Calculated properties

We ran LAK + Boltzmann transport with a constant mean free path on MgAuGa (P-62m) (r2SCAN structure) (remark: not checked against measurements) and found that its transverse Lorentz-force magnetoresistance Δρ/ρ (mean over three axes, B × MFP = 100 T nm) is 2.5 %, its transverse Lorentz-force magnetoresistance Δρ/ρ (mean over three axes, B × MFP = 1000 T nm) is 53 %, its orbital contribution to the longitudinal magnetoresistance at Bλ = 100 T nm, averaged over x, y and z is 1.2 % and its orbital contribution to the longitudinal magnetoresistance at Bλ = 1000 T nm, averaged over x, y and z is 17 %.

When TiP-type ZrAs (P63/mmc) (r2SCAN structure) is calculated with PBEsol + Boltzmann transport with a constant mean free path (remark: not checked against measurements), the transverse Lorentz-force magnetoresistance Δρ/ρ (mean over three axes, B × MFP = 100 T nm) is 4.1 %, the transverse Lorentz-force magnetoresistance Δρ/ρ (mean over three axes, B × MFP = 1000 T nm) is 100 %, the orbital contribution to the longitudinal magnetoresistance at Bλ = 100 T nm, averaged over x, y and z is 2.3 % and the orbital contribution to the longitudinal magnetoresistance at Bλ = 1000 T nm, averaged over x, y and z is 36 %.

When Pd4S (No. 114) (r2SCAN-relaxed structure) is calculated with LAK + Boltzmann transport with a constant mean free path (remark: not checked against measurements), the transverse Lorentz-force magnetoresistance Δρ/ρ (mean over three axes, B × MFP = 100 T nm) is 1.4 %, the transverse Lorentz-force magnetoresistance Δρ/ρ (mean over three axes, B × MFP = 1000 T nm) is 38 %, the orbital contribution to the longitudinal magnetoresistance at Bλ = 100 T nm, averaged over x, y and z is 0.61 % and the orbital contribution to the longitudinal magnetoresistance at Bλ = 1000 T nm, averaged over x, y and z is 13 %.

We ran LAK + Boltzmann transport with a constant mean free path on Nb2CS MAX phase (r2SCAN-relaxed structure) (remark: not checked against measurements) and found that its transverse Lorentz-force magnetoresistance Δρ/ρ (mean over three axes, B × MFP = 100 T nm) is 1.9 %, its transverse Lorentz-force magnetoresistance Δρ/ρ (mean over three axes, B × MFP = 1000 T nm) is 51 %, its orbital contribution to the longitudinal magnetoresistance at Bλ = 100 T nm, averaged over x, y and z is 0.54 % and its orbital contribution to the longitudinal magnetoresistance at Bλ = 1000 T nm, averaged over x, y and z is 11 %.

We ran r2SCAN + spin-orbit coupling + Boltzmann transport with a constant mean free path on CaCu2Sn2 (C2/m) (r2SCAN structure, axes b < c < a) (remark: not checked against measurements) and found that its transverse Lorentz-force magnetoresistance Δρ/ρ (mean over three axes, B × MFP = 100 T nm) is 1.0 %, its transverse Lorentz-force magnetoresistance Δρ/ρ (mean over three axes, B × MFP = 1000 T nm) is 33 %, its orbital contribution to the longitudinal magnetoresistance at Bλ = 100 T nm, averaged over x, y and z is 0.38 % and its orbital contribution to the longitudinal magnetoresistance at Bλ = 1000 T nm, averaged over x, y and z is 14 %.

We ran HSE06 + Boltzmann transport with a constant mean free path on KAu4In6 (P-6m2) (r2SCAN structure) (remark: not checked against measurements) and found that its transverse Lorentz-force magnetoresistance Δρ/ρ (mean over three axes, B × MFP = 100 T nm) is 4.1 %, its transverse Lorentz-force magnetoresistance Δρ/ρ (mean over three axes, B × MFP = 1000 T nm) is 84 %, its orbital contribution to the longitudinal magnetoresistance at Bλ = 100 T nm, averaged over x, y and z is 1.5 % and its orbital contribution to the longitudinal magnetoresistance at Bλ = 1000 T nm, averaged over x, y and z is 23 %.

When Hf2Hg (I4/mmm) (r2SCAN structure) is calculated with r2SCAN + Boltzmann transport with a constant mean free path (remark: not checked against measurements; the lattice has imaginary phonons at 295 K in one or more functionals), the transverse Lorentz-force magnetoresistance Δρ/ρ (mean over three axes, B × MFP = 100 T nm) is 0.79 %, the transverse Lorentz-force magnetoresistance Δρ/ρ (mean over three axes, B × MFP = 1000 T nm) is 31 %, the orbital contribution to the longitudinal magnetoresistance at Bλ = 100 T nm, averaged over x, y and z is 0.23 % and the orbital contribution to the longitudinal magnetoresistance at Bλ = 1000 T nm, averaged over x, y and z is 7.8 %.

When L21 InAu2Lu (r2SCAN-relaxed structure) is calculated with r2SCAN + spin-orbit coupling + Boltzmann transport with a constant mean free path (remark: not checked against measurements), the transverse Lorentz-force magnetoresistance Δρ/ρ (mean over three axes, B × MFP = 100 T nm) is 1.2 %, the transverse Lorentz-force magnetoresistance Δρ/ρ (mean over three axes, B × MFP = 1000 T nm) is 38 %, the orbital contribution to the longitudinal magnetoresistance at Bλ = 100 T nm, averaged over x, y and z is 0.69 % and the orbital contribution to the longitudinal magnetoresistance at Bλ = 1000 T nm, averaged over x, y and z is 18 %.

We ran PBEsol + Boltzmann transport with a constant mean free path on PtSrSi (No. 198) (r2SCAN-relaxed structure) (remark: not checked against measurements) and found that its transverse Lorentz-force magnetoresistance Δρ/ρ (mean over three axes, B × MFP = 100 T nm) is 0.99 %, its transverse Lorentz-force magnetoresistance Δρ/ρ (mean over three axes, B × MFP = 1000 T nm) is 44 %, its orbital contribution to the longitudinal magnetoresistance at Bλ = 100 T nm, averaged over x, y and z is 0.48 % and its orbital contribution to the longitudinal magnetoresistance at Bλ = 1000 T nm, averaged over x, y and z is 10 %.

When C14 Mg2Sr (No. 194) (r2SCAN-relaxed structure) is calculated with r2SCAN + Boltzmann transport with a constant mean free path (remark: not checked against measurements), the transverse Lorentz-force magnetoresistance Δρ/ρ (mean over three axes, B × MFP = 100 T nm) is 5.5 %, the transverse Lorentz-force magnetoresistance Δρ/ρ (mean over three axes, B × MFP = 1000 T nm) is 110 %, the orbital contribution to the longitudinal magnetoresistance at Bλ = 100 T nm, averaged over x, y and z is 2.3 % and the orbital contribution to the longitudinal magnetoresistance at Bλ = 1000 T nm, averaged over x, y and z is 26 %.

When Nb4N5 (I4/m) (r2SCAN structure) is calculated with HSE06 + Boltzmann transport with a constant mean free path (remark: not checked against measurements), the transverse Lorentz-force magnetoresistance Δρ/ρ (mean over three axes, B × MFP = 100 T nm) is 0.82 %, the transverse Lorentz-force magnetoresistance Δρ/ρ (mean over three axes, B × MFP = 1000 T nm) is 30 %, the orbital contribution to the longitudinal magnetoresistance at Bλ = 100 T nm, averaged over x, y and z is 0.16 % and the orbital contribution to the longitudinal magnetoresistance at Bλ = 1000 T nm, averaged over x, y and z is 4.6 %.

When CuLaSi (No. 194) (r2SCAN-relaxed structure) is calculated with r2SCAN + spin-orbit coupling + Boltzmann transport with a constant mean free path (remark: not checked against measurements), the transverse Lorentz-force magnetoresistance Δρ/ρ (mean over three axes, B × MFP = 100 T nm) is 2.6 %, the transverse Lorentz-force magnetoresistance Δρ/ρ (mean over three axes, B × MFP = 1000 T nm) is 60 %, the orbital contribution to the longitudinal magnetoresistance at Bλ = 100 T nm, averaged over x, y and z is 0.27 % and the orbital contribution to the longitudinal magnetoresistance at Bλ = 1000 T nm, averaged over x, y and z is 4.4 %.

We ran PBEsol + Boltzmann transport with a constant mean free path on ScNi (Pm-3m) (r2SCAN structure) (remark: not checked against measurements) and found that its transverse Lorentz-force magnetoresistance Δρ/ρ (mean over three axes, B × MFP = 100 T nm) is 0.46 %, its transverse Lorentz-force magnetoresistance Δρ/ρ (mean over three axes, B × MFP = 1000 T nm) is 13 %, its orbital contribution to the longitudinal magnetoresistance at Bλ = 100 T nm, averaged over x, y and z is 0.37 % and its orbital contribution to the longitudinal magnetoresistance at Bλ = 1000 T nm, averaged over x, y and z is 8.7 %.

We ran PBEsol + Boltzmann transport with a constant mean free path on Rh2SrP2 (No. 139) (r2SCAN-relaxed structure) (remark: not checked against measurements) and found that its transverse Lorentz-force magnetoresistance Δρ/ρ (mean over three axes, B × MFP = 100 T nm) is 0.88 %, its transverse Lorentz-force magnetoresistance Δρ/ρ (mean over three axes, B × MFP = 1000 T nm) is 32 %, its orbital contribution to the longitudinal magnetoresistance at Bλ = 100 T nm, averaged over x, y and z is 0.28 % and its orbital contribution to the longitudinal magnetoresistance at Bλ = 1000 T nm, averaged over x, y and z is 9.0 %.

When C49 HfSi2 (after r2SCAN structural relaxation, unit cell with c < a < b) is calculated with LAK + Boltzmann transport with a constant mean free path (remark: not checked against measurements), the transverse Lorentz-force magnetoresistance Δρ/ρ (mean over three axes, B × MFP = 100 T nm) is 2.0 %, the transverse Lorentz-force magnetoresistance Δρ/ρ (mean over three axes, B × MFP = 1000 T nm) is 57 %, the orbital contribution to the longitudinal magnetoresistance at Bλ = 100 T nm, averaged over x, y and z is 1.3 % and the orbital contribution to the longitudinal magnetoresistance at Bλ = 1000 T nm, averaged over x, y and z is 31 %.

When ZnPtSc (No. 63) (r²SCAN meta-GGA geometry, axes labelled b, c, a from longest to shortest) is calculated with LAK + Boltzmann transport with a constant mean free path (remark: not checked against measurements), the transverse Lorentz-force magnetoresistance Δρ/ρ (mean over three axes, B × MFP = 100 T nm) is 1.4 %, the transverse Lorentz-force magnetoresistance Δρ/ρ (mean over three axes, B × MFP = 1000 T nm) is 34 %, the orbital contribution to the longitudinal magnetoresistance at Bλ = 100 T nm, averaged over x, y and z is 0.70 % and the orbital contribution to the longitudinal magnetoresistance at Bλ = 1000 T nm, averaged over x, y and z is 18 %.

When monoclinic NbTe2 (crystal structure from r²SCAN, cell edges b, c, a in order of increasing length) is calculated with r2SCAN + Boltzmann transport with a constant mean free path (remark: not checked against measurements; without dispersion, so weakly bound layers or chains may lie too far apart), the transverse Lorentz-force magnetoresistance Δρ/ρ (mean over three axes, B × MFP = 100 T nm) is 3.4 %, the transverse Lorentz-force magnetoresistance Δρ/ρ (mean over three axes, B × MFP = 1000 T nm) is 64 %, the orbital contribution to the longitudinal magnetoresistance at Bλ = 100 T nm, averaged over x, y and z is 2.3 % and the orbital contribution to the longitudinal magnetoresistance at Bλ = 1000 T nm, averaged over x, y and z is 34 %.

We ran r2SCAN + spin-orbit coupling + Boltzmann transport with a constant mean free path on sylvanite (AuAgTe4) (after r2SCAN structural relaxation, unit cell with b < a < c) (remark: not checked against measurements; without dispersion, so weakly bound layers or chains may lie too far apart; its Fermi surface is small, so slight doping could change this greatly; it has a gap, or nearly one, in some functional, so may be no metal) and found that its transverse Lorentz-force magnetoresistance Δρ/ρ (mean over three axes, B × MFP = 100 T nm) is 7.0 %, its transverse Lorentz-force magnetoresistance Δρ/ρ (mean over three axes, B × MFP = 1000 T nm) is 390 %, its orbital contribution to the longitudinal magnetoresistance at Bλ = 100 T nm, averaged over x, y and z is 1.4 % and its orbital contribution to the longitudinal magnetoresistance at Bλ = 1000 T nm, averaged over x, y and z is 12 %.

When A15 IrV3 (r2SCAN-relaxed structure) is calculated with HSE06 + Boltzmann transport with a constant mean free path (remark: not checked against measurements), the transverse Lorentz-force magnetoresistance Δρ/ρ (mean over three axes, B × MFP = 100 T nm) is 2.2 %, the transverse Lorentz-force magnetoresistance Δρ/ρ (mean over three axes, B × MFP = 1000 T nm) is 57 %, the orbital contribution to the longitudinal magnetoresistance at Bλ = 100 T nm, averaged over x, y and z is 0.15 % and the orbital contribution to the longitudinal magnetoresistance at Bλ = 1000 T nm, averaged over x, y and z is 2.8 %.

We ran HSE06 + Boltzmann transport with a constant mean free path on Chevrel-type Mo6CdS8 (r2SCAN-relaxed structure) (remark: not checked against measurements) and found that its transverse Lorentz-force magnetoresistance Δρ/ρ (mean over three axes, B × MFP = 100 T nm) is 1.1 %, its transverse Lorentz-force magnetoresistance Δρ/ρ (mean over three axes, B × MFP = 1000 T nm) is 32 %, its orbital contribution to the longitudinal magnetoresistance at Bλ = 100 T nm, averaged over x, y and z is 0.78 % and its orbital contribution to the longitudinal magnetoresistance at Bλ = 1000 T nm, averaged over x, y and z is 20 %.

We ran r2SCAN + spin-orbit coupling + Boltzmann transport with a constant mean free path on Hg2Sr (No. 191) (r2SCAN-relaxed structure) (remark: not checked against measurements; the lattice has imaginary phonons at 295 K in one or more functionals) and found that its transverse Lorentz-force magnetoresistance Δρ/ρ (mean over three axes, B × MFP = 100 T nm) is 1.4 %, its transverse Lorentz-force magnetoresistance Δρ/ρ (mean over three axes, B × MFP = 1000 T nm) is 33 %, its orbital contribution to the longitudinal magnetoresistance at Bλ = 100 T nm, averaged over x, y and z is 0.36 % and its orbital contribution to the longitudinal magnetoresistance at Bλ = 1000 T nm, averaged over x, y and z is 9.4 %.

When SnPt5P (No. 123) (r2SCAN-relaxed structure) is calculated with r2SCAN + spin-orbit coupling + Boltzmann transport with a constant mean free path (remark: not checked against measurements; the lattice has imaginary phonons at 295 K in one or more functionals), the transverse Lorentz-force magnetoresistance Δρ/ρ (mean over three axes, B × MFP = 100 T nm) is 0.60 %, the transverse Lorentz-force magnetoresistance Δρ/ρ (mean over three axes, B × MFP = 1000 T nm) is 27 %, the orbital contribution to the longitudinal magnetoresistance at Bλ = 100 T nm, averaged over x, y and z is 0.36 % and the orbital contribution to the longitudinal magnetoresistance at Bλ = 1000 T nm, averaged over x, y and z is 13 %.

We ran r2SCAN + spin-orbit coupling + Boltzmann transport with a constant mean free path on InAu5K3 (No. 74) (r²SCAN meta-GGA geometry, axes labelled b, c, a from longest to shortest) (remark: not checked against measurements) and found that its transverse Lorentz-force magnetoresistance Δρ/ρ (mean over three axes, B × MFP = 100 T nm) is 3.6 %, its transverse Lorentz-force magnetoresistance Δρ/ρ (mean over three axes, B × MFP = 1000 T nm) is 82 %, its orbital contribution to the longitudinal magnetoresistance at Bλ = 100 T nm, averaged over x, y and z is 2.2 % and its orbital contribution to the longitudinal magnetoresistance at Bλ = 1000 T nm, averaged over x, y and z is 32 %.

We ran LAK + Boltzmann transport with a constant mean free path on Ni9LaSi2 (No. 141) (r2SCAN-relaxed structure) (remark: not checked against measurements) and found that its transverse Lorentz-force magnetoresistance Δρ/ρ (mean over three axes, B × MFP = 100 T nm) is 3.2 %, its transverse Lorentz-force magnetoresistance Δρ/ρ (mean over three axes, B × MFP = 1000 T nm) is 64 %, its orbital contribution to the longitudinal magnetoresistance at Bλ = 100 T nm, averaged over x, y and z is 1.2 % and its orbital contribution to the longitudinal magnetoresistance at Bλ = 1000 T nm, averaged over x, y and z is 17 %.

When NbPSe (No. 71) (r²SCAN geometry, a < b < c setting) is calculated with r2SCAN + Boltzmann transport with a constant mean free path (remark: not checked against measurements), the transverse Lorentz-force magnetoresistance Δρ/ρ (mean over three axes, B × MFP = 100 T nm) is 1.4 %, the transverse Lorentz-force magnetoresistance Δρ/ρ (mean over three axes, B × MFP = 1000 T nm) is 48 %, the orbital contribution to the longitudinal magnetoresistance at Bλ = 100 T nm, averaged over x, y and z is 0.26 % and the orbital contribution to the longitudinal magnetoresistance at Bλ = 1000 T nm, averaged over x, y and z is 6.8 %.

We ran PBEsol + Boltzmann transport with a constant mean free path on Y4C5 (No. 55) (after r2SCAN structural relaxation, unit cell with c < a < b) (remark: not checked against measurements) and found that its transverse Lorentz-force magnetoresistance Δρ/ρ (mean over three axes, B × MFP = 100 T nm) is 0.99 %, its transverse Lorentz-force magnetoresistance Δρ/ρ (mean over three axes, B × MFP = 1000 T nm) is 27 %, its orbital contribution to the longitudinal magnetoresistance at Bλ = 100 T nm, averaged over x, y and z is 0.55 % and its orbital contribution to the longitudinal magnetoresistance at Bλ = 1000 T nm, averaged over x, y and z is 14 %.

We ran r2SCAN + spin-orbit coupling + Boltzmann transport with a constant mean free path on I (No. 71) (r²SCAN geometry, a < b < c setting) (remark: not checked against measurements; without dispersion, so weakly bound layers or chains may lie too far apart; the lattice has imaginary phonons at 295 K in one or more functionals) and found that its transverse Lorentz-force magnetoresistance Δρ/ρ (mean over three axes, B × MFP = 100 T nm) is 0.11 %, its transverse Lorentz-force magnetoresistance Δρ/ρ (mean over three axes, B × MFP = 1000 T nm) is 8.8 %, its orbital contribution to the longitudinal magnetoresistance at Bλ = 100 T nm, averaged over x, y and z is 0.093 % and its orbital contribution to the longitudinal magnetoresistance at Bλ = 1000 T nm, averaged over x, y and z is 6.1 %.

When Al2Ni6Y3 (No. 229) (r2SCAN-relaxed structure) is calculated with r2SCAN + spin-orbit coupling + Boltzmann transport with a constant mean free path (remark: not checked against measurements), the transverse Lorentz-force magnetoresistance Δρ/ρ (mean over three axes, B × MFP = 100 T nm) is 3.7 %, the transverse Lorentz-force magnetoresistance Δρ/ρ (mean over three axes, B × MFP = 1000 T nm) is 70 %, the orbital contribution to the longitudinal magnetoresistance at Bλ = 100 T nm, averaged over x, y and z is 2.1 % and the orbital contribution to the longitudinal magnetoresistance at Bλ = 1000 T nm, averaged over x, y and z is 32 %.

We ran PBEsol + Boltzmann transport with a constant mean free path on Os2La (No. 194) (r2SCAN-relaxed structure) (remark: not checked against measurements) and found that its transverse Lorentz-force magnetoresistance Δρ/ρ (mean over three axes, B × MFP = 100 T nm) is 2.2 %, its transverse Lorentz-force magnetoresistance Δρ/ρ (mean over three axes, B × MFP = 1000 T nm) is 52 %, its orbital contribution to the longitudinal magnetoresistance at Bλ = 100 T nm, averaged over x, y and z is 0.79 % and its orbital contribution to the longitudinal magnetoresistance at Bλ = 1000 T nm, averaged over x, y and z is 11 %.

When Cu2Sr2O5 (No. 55) (after r2SCAN structural relaxation, unit cell with c < a < b) is calculated with PBEsol + Boltzmann transport with a constant mean free path (remark: not checked against measurements; it has a gap, or nearly one, in some functional, so may be no metal), the transverse Lorentz-force magnetoresistance Δρ/ρ (mean over three axes, B × MFP = 100 T nm) is 0.81 %, the transverse Lorentz-force magnetoresistance Δρ/ρ (mean over three axes, B × MFP = 1000 T nm) is 37 %, the orbital contribution to the longitudinal magnetoresistance at Bλ = 100 T nm, averaged over x, y and z is 0.25 % and the orbital contribution to the longitudinal magnetoresistance at Bλ = 1000 T nm, averaged over x, y and z is 6.1 %.

When Al5V2Ge5 (No. 63) (r²SCAN meta-GGA geometry, axes labelled b, c, a from longest to shortest) is calculated with r2SCAN + Boltzmann transport with a constant mean free path (remark: not checked against measurements), the transverse Lorentz-force magnetoresistance Δρ/ρ (mean over three axes, B × MFP = 100 T nm) is 2.3 %, the transverse Lorentz-force magnetoresistance Δρ/ρ (mean over three axes, B × MFP = 1000 T nm) is 57 %, the orbital contribution to the longitudinal magnetoresistance at Bλ = 100 T nm, averaged over x, y and z is 0.70 % and the orbital contribution to the longitudinal magnetoresistance at Bλ = 1000 T nm, averaged over x, y and z is 12 %.

When L12-ordered Au3Cu (r2SCAN-relaxed structure) is calculated with r2SCAN + Boltzmann transport with a constant mean free path (remark: not checked against measurements), the transverse Lorentz-force magnetoresistance Δρ/ρ (mean over three axes, B × MFP = 100 T nm) is 3.0 %, the transverse Lorentz-force magnetoresistance Δρ/ρ (mean over three axes, B × MFP = 1000 T nm) is 56 %, the orbital contribution to the longitudinal magnetoresistance at Bλ = 100 T nm, averaged over x, y and z is 0.73 % and the orbital contribution to the longitudinal magnetoresistance at Bλ = 1000 T nm, averaged over x, y and z is 14 %.